Simulation summary

the gas-phase ion-pair formation e⁻ + TaHCl4 → TaCl4⁺ + H⁻ + e⁻ by ωB97M-V//ωB97X-D3(BJ) (remark: not checked against measurements) -> thermochemical threshold energy at 0 K 8.88 eV
TiN (titanium nitride) (#225), sulfur at an interstitial site (S_i), most stable site, S takes a site of N and pushes that atom out, S next to 6 Ti and 6 N, host N displaced off the lattice sites, S taken from H2S with release of H2 by PBEsol on rescaled r2SCAN geometries (remark: not checked against measurements; the small cell strains the interstitial, raising its energy) -> solution energy (without zero-point energy) 7.42 eV, solution energy (with zero-point energy from r2SCAN) 7.37 eV
a-Al2O3 surface, no adsorbates, ligand transfer O* + Hhfac → O-H* + hfac*, which hands hfac to a top Al atom (originally bonded to 3 O), 1.11 nm² cell by ωB97M-V//r2SCAN+rVV10 (remark: not checked against measurements; one patch of a glass that a learned potential made) -> adsorption energy before reaction (negative if bound) -1.47 eV, reaction energy (from the separated reactants to the product) -2.82 eV, reaction energy (from the separated reactants to the product, in the surface's lowest form found) -3.14 eV
polar orthorhombic (Pca21) ZrO2, (111) film at -2% biaxial strain by DFT-LDA (remark: not checked against measurements) -> mean static permittivity (at fixed strain) 23.5, static permittivity normal to the film (at fixed strain) 24.5, mean optical permittivity 5.51, static permittivity along the long axis a (at fixed strain) 20.2, static permittivity along b (at fixed strain) 25.0, static permittivity along the polar axis c (at fixed strain) 25.1